DFT results

Task: estimate the r2SCAN+U result for AlO8VW2 (P2/c).
Answer: log moment slope with log volume 0.33 and hydrostatic bulk modulus 230 GPa

Q: What does r2SCAN+U+rVV10 give for Cl4F2Rb2V (C2/m)?
A: The calculated band gap is 1.68 eV.

Task: estimate the r2SCAN result for AuY2Zn (P4/mmm).
Answer: wavelength (dip in reflectance) 410 nm and reflectance (dip in reflectance) 41 %

Task: estimate the r2SCAN result for In4PtRh3 (I4/mmm).
Answer: absorption of a small sphere in water (400 to 700 nm) 21 μm²/μm³ and absorption of a small sphere in water (700 to 1350 nm) 8.0 μm²/μm³

Q: What does r2SCAN give for Cu3Pd2Y2 (C2/m)?
A: The unscreened plasma energy of free electrons is 4.40 eV, the least unscreened plasma energy over polarisations is 3.23 eV, the lowest plasmon is 8.59 eV, the plasmonic quality −ε1/ε2 at 633 nm is 0.68, the sunlight absorbed by an opaque piece is 36 % and the daylight through a 10 nm film is 37 %.

Q: What does r2SCAN give for Bi4Fe3MnO12 (P1)?
A: The Curie temperature is 434 K, the mean field temperature is 717 K, the Curie Weiss temperature is -687 K and the magnon bandwidth is 107 meV.

Task: estimate the r2SCAN result for EuH2I2O2Sr (Cm).
Answer: mean electron effective mass 0.33 electron masses

Q: What does r2SCAN give for Ce4ThN5 (I4/m)?
A: The formation energy is -1.72 eV per atom.

Q: What does r2SCAN give for BiHf2P (P63/mmc)?
A: The field gradient Vzz (Hf) is -3.83 ×10²¹ V/m², the field gradient's asymmetry (Hf) is 0.00, the quadrupole coupling size (Hf) is 312 MHz, the highest NQR line (Hf) is 66.9 MHz, the field gradient Vzz (Bi) is -11.5 ×10²¹ V/m² and the field gradient's asymmetry (Bi) is 0.00.

Task: estimate the r2SCAN result for CoMn2 (Imma).
Answer: mean Bader basin volume (Mn) 12.2 Å³ and mean Bader basin volume (Co) 13.3 Å³

Q: What does r2SCAN give for As2CaO7Sr (P-1)?
A: The hole mass (at 25° from [011]) is 7.8 m_e, the hole mass (at 10° from [11−1]) is 28 m_e and the hole mass (at 19° from [101]) is 38 m_e.

Task: estimate the r2SCAN result for CoGeTb (Pnma).
Answer: mean Bader charge (Tb) 1.45 e, mean Bader charge (Co) -0.46 e and mean Bader charge (Ge) -0.99 e

Task: estimate the r2SCAN result for AsNb4Ni (P4/mcc).
Answer: permittivity at 633 nm (ε1) 0.67 and permittivity at 633 nm (ε2) 31

Q: What does r2SCAN give for Cl6LiNa2Sc (R3)?
A: The distance to the next valence band is 0.01 eV.

Task: estimate the HSE06 result for AsSeTe (C2/m).
Answer: calculated least direct gap 0.65 eV, calculated band gap with spin-orbit coupling 0.42 eV and calculated least direct gap with spin-orbit coupling 0.42 eV

Task: estimate the r2SCAN result for Sr2Pt3AgIn4 (P-4m2).
Answer: density 9.25 g/cm³